Calculated properties

AlZn3Ir2Ca2 (space group Cm, No. 8) was studied in r²SCAN, where its density of electronic states at εF equals 0.44 per eV per atom. Ir3CeBa4O12 (space group C2/m, No. 12) was studied in r²SCAN, where its density of electronic states at εF equals 0.33 per eV per atom. Within r²SCAN, InCu4Y5 (space group P4/mmm, No. 123) is found to have a density of electronic states at εF of 0.64 per eV per atom. GaZn2Ti3 (space group Cmmm, No. 65) was studied in r²SCAN, where its density of electronic states at εF equals 0.43 per eV per atom.